Simulation summary

* BaZn2SiGe (Imm2): DFT (PBEsol) E_f -0.3 eV/atom
* LaNiGe2Si (No. 107): MACE-MPA-0 (machine-learned potential) Voigt–Reuss–Hill shear modulus 50.82 GPa, E_Hill 129.8 GPa, C11 145.7 GPa, C12 61.55 GPa, C13 72.07 GPa, C33 176.8 GPa
* YInGaAlN4 (No. 6): DFT (r2SCAN) lowest zone-center optical phonon frequency (negative if imaginary) 105.5 cm^-1, average ε_∞ 6.091, directionally averaged long-wavelength refractive index 2.468
* TlCdRhCl6 (P312): PBEsol+DMFT largest long-lived d-shell local moment in the paramagnetic state 0.022 μB, largest instantaneous d-shell magnetic moment 1.092 μB
* Co2CuAl5 (Pm): DFT (PBEsol) E_f -0.3 eV/atom
* r-boron nitride, +3% strain applied along the [11-20] axis: rev-vdW-DF2 E_strained − E_unstrained 19.71 meV atom⁻¹, axial stress under uniaxial loading (tensile positive) 23.58 GPa
* La-Ag-In compound La2AgIn3 (No. 156), P = 4.5 GPa: DFT (PBEsol) lowest zone-center optical phonon frequency (negative if imaginary) 83.13 cm^-1
* yttrium antimonide Y2Sb (No. 129): DFT (r2SCAN) lattice constant a 4.482 Å, cell parameter along the c axis 8.451 Å, density 5.859 g/cm^3, average nearest-neighbour interatomic distance 3.136 Å